Calculated properties

1. Y6SnSi2 in Immm: DFT-r2SCAN NN Si–Si separation 2.39 Å, nearest-neighbour bond length d(Y–Si) 2.88 Å, nearest-neighbour bond length d(Y–Sn) 3.17 Å
2. Ca2ScAg3 in P4/mmm: DFT-r2SCAN nearest-neighbour bond length d(Sc–Ag) 2.94 Å, nearest-neighbour bond length d(Ca–Ag) 3.18 Å